Simulation summary

1. CsNpO4 (P4/mmm): r²SCAN + SOC r2SCAN gap with the coupling 0.45 eV
2. CaCd₂Sb₂ (No. 164): r²SCAN + SOC r2SCAN gap with the coupling 0.35 eV
3. C₂₆H₂₂N₂O₁₀S₂ (No. 2): r²SCAN + SOC r2SCAN gap with the coupling 2.64 eV
4. Cs₂CuBrCl₆ (No. 139): r²SCAN + SOC r2SCAN gap with the coupling 0.67 eV
5. NaTl(BH₄)₂ (No. 166): r²SCAN + SOC r2SCAN gap with the coupling 4.13 eV
6. Cs₂K₄Be₂O₅ (No. 12): r²SCAN + SOC r2SCAN gap with the coupling 3.29 eV
7. ordered Sn₀.₅Ge₀.₅F₃ (No. 225): r²SCAN + SOC r2SCAN gap with the coupling 4.11 eV
8. Cs3Ga4Al5 (I-4m2): r²SCAN + SOC r2SCAN gap with the coupling 0.12 eV
9. Sr₂CrN₃ (No. 2): r²SCAN + SOC r2SCAN gap with the coupling 0.93 eV
10. CuPtPS₂ (No. 36): r²SCAN + SOC r2SCAN gap with the coupling 0.12 eV
11. Rb₂BePo₂ (No. 72): r²SCAN + SOC r2SCAN gap with the coupling 1.56 eV
12. SrSn2Se4 (Pnma): r²SCAN + SOC r2SCAN gap with the coupling 1.00 eV
13. Rb₂NaRh₃F₁₂ (No. 166): r²SCAN + SOC r2SCAN gap with the coupling 1.43 eV
14. Sr₈Sb₅Br (No. 82): r²SCAN + SOC r2SCAN gap with the coupling 1.27 eV
15. Ta4Pt5Ge5 (I-4): r²SCAN + SOC r2SCAN gap with the coupling 1.24 eV
16. Na₂Se₂ (sodium diselenide) (No. 194): r²SCAN + SOC r2SCAN gap with the coupling 0.71 eV
17. MgGe₂Se₃ (No. 71): r²SCAN + SOC r2SCAN gap with the coupling 0.67 eV
18. Li₄PbO₄ (lithium orthoplumbate) (No. 63): r²SCAN + SOC r2SCAN gap with the coupling 1.96 eV
19. K2AcNpO6 (P21/c): r²SCAN + SOC r2SCAN gap with the coupling 0.82 eV
20. C₂₂H₂₄N₄O₄Zn (No. 2): r²SCAN + SOC r2SCAN gap with the coupling 1.49 eV
21. (C6H10N2)Br2 (P-1): r²SCAN + SOC r2SCAN gap with the coupling 3.91 eV
22. Cs₂LiLaI₆ (No. 164): r²SCAN + SOC r2SCAN gap with the coupling 3.36 eV
23. PtSe2Cl2 (C2/m): r²SCAN + SOC r2SCAN gap with the coupling 1.12 eV
24. K₄CaF₆ (No. 167): r²SCAN + SOC r2SCAN gap with the coupling 7.07 eV